Calculated properties

HSE06-D3(BJ)//r²SCAN+rVV10 with a ωB97M-V cluster correction gives the etch step (*O)3SiF + HF(g) + iPrOH(g) → (*O)2SiF2 + *OH + CH3(CH(CH3)(OH))(g) (HF breaking the Si-O back bond, with iPrOH as the proton's relay) on amorphous SiO2 surface with a coverage of 4.1 OH/nm² (at the silicon atom that originally has one 1.58 Å Si-F bond and 1.60, 1.61 and 1.63 Å Si-O bonds, losing the 1.61 Å bond, 1.45 nm² per cell) (remark: r2SCAN+rVV10 missed its lab check on barriers; one patch of a glass that a learned potential made; one site of one small amorphous model; the reference surface relaxed to a lower form; the surface is metastable, as it has a lower form) an activation energy from the adsorbed state of 0.85 eV, a ΔE‡ measured from the separated reactants of -0.36 eV and a reverse barrier from the adsorbed products of 1.66 eV.
r²SCAN+rVV10//rev-vdW-DF2 predicts that CH3CH2CH2CH* dissociation to CH3CH2CH2C* + H* at the (0001) surface of ruthenium (remark: not checked against measurements) has a reaction energy with each species adsorbed separately of -0.80 eV.
PBE0-D3(BJ)/SMD//B3LYP-D4 predicts that water attack facilitated by H3PO4(aq) on the SiN_x model cluster Si(NHSiH3)(NH2)2-NH2 with rupture of the Si–N bond (plus 3 explicit H2O, etchant conc. 1 M, proceeding associatively) (remark: this method missed its lab check) has a relative Gibbs energy of the pre-reactive complex (25 °C, separated reactants as zero) of -23.4 kJ/mol, a Gibbs energy of activation Δ‡G for TS1 measured from the isolated reactants (formation of the Si-O bond, 25 °C) of 6.5 kJ/mol, a relative free energy ΔG of the adduct IM1 at 25 °C (separated reactants taken as zero) of -23.4 kJ/mol, a ΔG of the second intermediate vs. separated reactants (adduct, 25 °C) of -66.9 kJ/mol, a ΔG(separated reactants → Si-N cleavage TS3) at 25 °C of -37.8 kJ/mol and a ΔGPC relative to isolated reactants (T = 25 °C) of -81.0 kJ/mol.
r²SCAN-D4/SMD//B3LYP-D4 predicts that Si-C bond breaking in the Si(OH)3-CH2SiH3 model cluster for SiC or SiCO (etchant: HF, solvent: water) (microsolvated by 4 extra waters, 1 mol/L etchant, associative route, not the most favorable path found) (remark: this method missed its lab check) has a Gibbs free energy barrier at 25 °C (largest rise from the reactants or any preceding minimum) of 152.1 kJ/mol.
HSE06 gives substitutional C on the Si site with added H near the SiO2/4H-SiC{0001} interface (4H-SiC(0001) Si-face/SiO2, interface no. 1, 3.2 Å on the semiconductor side) (remark: one site in one model; not checked against measurements) a binding energy (positive if bound) relative to interstitial H 7.0 Å into the 4H-SiC (Fermi level at the CBM of 4H-SiC) of 1.80 eV.
HSE06 on r²SCAN geometries gives an H atom (neighbours In at 1.80 Å (which has 4 O), Zn at 2.19 Å (4 O); nearest O at 2.56 and 2.62 Å) at interstitial H (charge -1; as H on metal; nearest metals In at 1.8 Å, Zn at 2.2 Å, Zn at 2.9 Å, Zn at 2.9 Å and Ga at 3.1 Å) in amorphous multicomponent oxide with In, Ga and Zn cations in a mole ratio of 1:3:2 (remark: such values missed their lab check, which had only other elements; a learned potential made the glass; usually not the lowest form at this charge; includes a lasting rearrangement of the glass) a ²H quadrupole coupling constant C_Q of 0.057 MHz and an electric field gradient asymmetry parameter of 0.04.
r²SCAN+rVV10 predicts that a free-standing (011) slab of polar orthorhombic (Pca21) ZrO2 with 12 cation layers (polar axis: c, supercell: 1×2, negative-to-positive face transfer: 1 O²⁻ per 76 Å²) (remark: not checked against measurements) has a surface stress component parallel to the 5.27 Å lattice vector (positive = tensile) of -0.45 N/m, a surface stress perpendicular to the 5.27 Å cell edge (tensile positive) of 5.18 N/m and an absolute value of the shear surface stress τxy with x parallel to the 5.27 Å lattice vector of 0.21 N/m.
ωB97M-V//ωB97X-D3(BJ) gives the gas-phase reaction MoH2Cp2 + SiCl(OSiH3)3 → MoH2CpCl + Si(OSiH3)3(cyclo[CHCHCHCHCH]) (second reactant: a molecular model of a chloride; surface modeled: silica) (remark: not checked against measurements; the saddle lies below the separated products) an enthalpy of activation at 298 K (singlet pathway, from separated reactants) of 185.2 kJ/mol.
rev-vdW-DF2 predicts that cyclo[CH2CH2CH2CH2CH] adsorbed on Al/Rh-terminated RhAl(110) has a net QTAIM charge on the adsorbate of -0.22 e, a work function change upon adsorption at one adsorbate per 1.01 nm² of -0.51 eV and a largest harmonic frequency of the adsorbed species of 2992 cm⁻¹.
LDA gives wurtzite-structure AlN with 8.33% of its cation sites occupied by La ((0001) film, biaxial strain ε = +3%, one Al44La4N48 quasirandom cell, no domain walls) (remark: not checked against measurements) a C11 of 288 GPa, a C12 of 104 GPa, a C13 of 109 GPa, a C33 of 250 GPa and a C44 of 103 GPa.
ωB97M-V//ωB97X-D3(BJ) gives gaseous AlMe2(NCO) (name: (isocyanato)dimethylaluminium) an E(cation, optimized) − E(cation, neutral geometry) of -0.52 eV.
r2SCAN predicts that an In atom (bonded to 4 O; to 5 O without the defect; 2.44 Å from the defect) at an O vacancy holding one H (charge +1; as H on metal; the missing O was bonded to 3 In and 1 Zn; nearest metals Zn at 1.9 Å, In at 2.0 Å, In at 2.4 Å, In at 2.4 Å and Ga at 3.5 Å) in amorphous InGaZnO4 (remark: such values missed their lab check, which had only other elements; a learned potential made the glass) has a ¹¹⁵In quadrupole coupling C_Q (eQV_zz/h) of 338 MHz and an electric field gradient asymmetry parameter of 0.16.